DFT results

Q: What does r²SCAN + transition-state theory with r²SCAN vibrations give for a single Pd vacancy on Si-terminated PdSi(100) (MnP type) (ideal bulk termination) (remark: this method missed its lab check on pure metals' adatoms; its lowest form is Si vacancy plus Si on Pd's site; another, rearranged cut of this plane is lower; this ideal face wouldn't be stable in equilibrium)?
A: The log10 of the defect diffusion coefficient along [010] in cm²/s at 300 °C is -12.4.